Simulation summary

- Al₂Sc (Fd-3m, No. 227): PBEsol (remark: not checked against measurements) Schottky defect formation energy per formula unit, non-interacting defects 5.13 eV, formation energy of a well-separated antisite pair 2.84 eV, Al Frenkel pair formation energy for well-separated defects 5.14 eV, Sc Frenkel pair formation energy for well-separated defects 7.05 eV
- amorphous In-Ga-Zn oxide (In:Ga:Zn = 3:1:2), In atom (neighbours O at 2.15, 2.16, 2.20, 2.26 and 2.27 Å; H at 1.78 Å; nearest metal Ga at 3.13 Å; 1.78 Å from the defect) at interstitial H (charge -1; as H on metal; nearest metals In at 1.8 Å, Zn at 1.8 Å, In at 2.8 Å, Zn at 2.8 Å and Zn at 3.0 Å): r2SCAN (remark: not checked against measurements; a learned potential made the glass; usually not the lowest form at this charge; includes a lasting rearrangement of the glass; without the cell's charged background, about 0.2 eV higher per unit of positive charge; with the core hole its sign may differ) initial-state In 1s binding energy relative to the average for indium in the defect-free film -0.07 eV, initial-state ΔBE(In 1s) vs. the same atom without the defect 0.06 eV
- H₂O₂-mediated Ta–O bond scission in the Ta₂O₅ model cluster TaO(OH)₂-OTaO(OH)₂ in water without cleavage of the etchant's O–O bond, 3 further explicit waters, etchant at 1 mol/L, an alternative to the lowest path found, a path on which the metal first binds the new group: LC-ωPBE-D3(BJ)/SMD//B3LYP-D4 (remark: this method missed its lab check; the metal has fewer neighbors than in many solids, so may react far more easily than its film; the metal may hold too few waters; ωB97M-V's barriers on metals are below measured ones; forms with a further bridge, which can be much lower, were left out) ΔG‡ at 25 °C (maximum rise in G from the reactants or any prior minimum) 68.7 kJ mol⁻¹
- 4 ML MoSe₂ with layer sequence (AbA)(BcB)(CaC)(BcB), sites lettered from the bottom, anions in capitals: rev-vdW-DF2 (remark: not checked against measurements) Δz between the facing atomic planes of layers 1 and 2 (bottom layer = 1) 3.153 angstrom, Δz between the facing atomic planes of layers 2 and 3 (bottom layer = 1) 3.154 angstrom, Δz between the facing atomic planes of layers 3 and 4 (bottom layer = 1) 3.153 angstrom